[r²SCAN] CaGaGe in P63/mmc, no. 194, (0001)-oriented surface, terminated by a half-occupied layer of Ca over Ge: surface energy σ = 0.96 J m-2
[r²SCAN] Mn in I-43m, no. 217, (100)-oriented surface, terminated by 2 Mn over 2 Mn and 4 Mn: surface energy σ = 1.63 J m-2
[r²SCAN] Cu2Se2SiTe2Zn in Fmm2, no. 42, (100)-oriented surface, terminated by a half-occupied layer of Cu over Se: surface energy σ = 0.48 J m-2
[r2SCAN+U] MgO10V4 in P-1, no. 2, (001)-oriented surface, terminated by O over V: surface energy σ = 0.98 J m-2
[r2SCAN+rVV10] F2O3Te2 in P-1, no. 2, (01-1)-oriented surface, terminated by O over TeF: surface energy σ = 0.41 J m-2
[r2SCAN+U] CoCs2F6 in Fm-3m, no. 225, (110)-oriented surface, terminated by 2 F over Cs2CoF2: surface energy σ = 0.19 J m-2
[r²SCAN] BiO3Sc in C2/m, no. 12, (100)-oriented surface, terminated by O over Bi: surface energy σ = 0.62 J m-2
[r2SCAN+rVV10] C8H10K4O13 in C2, (001) surface, ending in H over KO2: surface energy σ = 0.29 J m-2
[r²SCAN] Al12FeMn in Amm2, no. 38, (010)-oriented surface, terminated by 4 Al over MnFeAl4: surface energy σ = 1.28 J m-2
[r2SCAN+rVV10] As2Se2Te in C2/m, no. 12, (001)-oriented surface, terminated by As over Se and Te: surface energy σ = 0.25 J m-2
[r²SCAN] CuO3Se in P-1, no. 2, (010)-oriented surface, terminated by O over O and Cu: surface energy σ = 0.14 J m-2
[r²SCAN] NaNdO2 in I41/amd, no. 141, (001)-oriented surface, terminated by O over NaNd: surface energy σ = 0.70 J m-2